- diamond-cubic Ge (Fd-3m), Se on Ge's site, at the measured lattice, charge +2: r²SCAN (remark: such values missed their lab check; one k-point can split like atoms by about 0.3 eV) mean initial-state Ge 2p binding energy shift of 4 atoms at 2.6 Å from the defect centre, relative to the pristine crystal 1.13 eV, mean initial-state Ge 2p binding energy shift of 12 atoms at 4.0 Å from the defect centre, relative to the pristine crystal 0.46 eV